Q: What does transition-state theory on HSE06-D3(BJ)//r²SCAN+rVV10 give for the reaction MoF6 → MoF5* + F* at a full inhibitor layer of trimethoxy(propyl)silane (bound by Si(nPr)(OMe)3 + H* → SiC5H13O2* + CH4O; 2.8 per nm²) on a-SiO2 with an OH site density of 4.1 sites/nm² (1.45 nm² cell, gas at 10 Pa) (remark: not checked against measurements; an inhibitor lifts off the surface, over an unknown barrier; an unconfirmed saddle; includes a rearrangement of the surface; one patch of a glass that a learned potential made; the slab has a lower form; with estimated vibrations)?
A: The log10 of the first-order rate constant for reaction of the adsorbed species, in s⁻¹, at 400 °C is 0.1.